Computed values

Formula  Space group  Theory  d_NN(H–O) [angstrom]  d_NN(N–H) [angstrom]  d_NN(P–O) [angstrom]  d_NN(Ga–O) [angstrom]  d_NN(Ni–O) [angstrom]
NH4NiGa2(PO4)3·2H2O  C2/c, #15  r2SCAN+U  0.98  1.02  1.52  1.84  2.02